substitutional N at the O site in low-density amorphous InGaZnO4 (ρ = 5.24 g/cm³) (original O-site coordination: 1 Ga + 2 In at 1.87, 2.11 and 2.15 Å, respectively) was studied in HISS (remark: a learned potential made the glass; not checked against measurements, and a related check on crystals missed; one site in one model), where its O vacancy filling energy relative to ½N2 (q = 0 empty, q = -1 filled, E_F at the CBM, negative if exothermic) equals -0.72 eV and its O vacancy filling energy relative to ½N2 (q = +2 empty, q = -1 filled, E_F at the CBM, negative if exothermic) equals -1.99 eV.